DFT results

With transition-state theory on r²SCAN+rVV10 (no better than guessing on published processes), we obtain for the initial uptake of tricarbonyl(trimethylenemethane)ruthenium after the inhibitor 1,2,4-triazole (100 Pa; a full layer wherever it stays) on bare Ru(0001) vs. methylated amorphous SiO2 standing in for SiOCH, σ(Si-CH3) = 2.8 nm⁻², σ(OH) = 1.4 nm⁻² (gas-phase precursor at a pressure of 10 Pa) (remark: this method missed its lab check on sticking probabilities; first steps on ideal surfaces, not a film's selectivity; one patch of a glass that a learned potential made; the slab may have a lower form; this approach missed its lab check on selectivity; uptake on Ru(0001) may be too high; uptake on SiOCH may be too low) a log10 of the ratio of the uptake rate on Ru(0001) to that on SiOCH at 150 °C of 4.8.